First-principles data

Task: estimate the r²SCAN result for As2BeFe2 [P2_1/m].
Answer: volume 16 Å³ per atom

Task: estimate the r²SCAN result for LiS2V [P6_3/mmc].
Answer: calculated band gap 0.6 eV

Task: estimate the r²SCAN result for NSc3Sn (100) [Pm-3m].
Answer: surface energy 1.2 J/m²

Q: What does r²SCAN+U give for NaMoO2 [P63/mmc] (temperature: 300)?
A: The share of the heat-carrying phonons' scattering that is by four-phonon collisions at 300 K by the Boltzmann equation in r2SCAN+U is 10.1 % and the free path beyond which half of the heat is carried at 300 K by the Boltzmann equation in r2SCAN+U is 32.2 nm.

Task: estimate the r²SCAN result for TmTa4B10 [Cmmm] (remark: 4f moments left out).
Answer: magnetic moment 0.0 μB per atom

Q: What does r²SCAN+rVV10 give for GaInS2Se [Cmc2_1]?
A: The formation energy is -0.8 eV per atom.

Q: What does r²SCAN give for O6Sb2Tl (101) [P4_2/mnm]?
A: The surface energy is 0.5 J/m².

Task: estimate the Boltzmann equation in r²SCAN result for CdZnSbAs [P212121] (temperature: 300).
Answer: mean lattice thermal conductivity at 300 K by the Boltzmann equation in r2SCAN 1.62 W/(m K), lattice thermal conductivity in its worst direction at 300 K by the Boltzmann equation in r2SCAN 1.41 W/(m K), ratio of the best direction's lattice thermal conductivity to the worst's at 300 K by the Boltzmann equation in r2SCAN 1.29, mean width of the phonons, as a share of their frequency, at 300 K by the Boltzmann equation in r2SCAN 4.40 % and share of the lattice thermal conductivity that is tunnelling between modes at 300 K by the Boltzmann equation in r2SCAN 9.02 %